Calculations on Hf$_4$CN$_3$ (space group C2/m, no. 12) (input structure: variant 2 in space group C2/m) with PET-MAD-S 1.6 (machine-learned potential) yield an energy per atom referenced to form 1 in space group C2/m of -4.95 meV/atom.
Calculations on α-bismuth(I) iodide (input structure: variant 2 in space group C2/m) with vdW-DF-cx (remark: doubtful: it includes the strain energy of another functional's geometry) yield an energy per atom referenced to form 1 in space group C2/m of -0.220 meV/atom.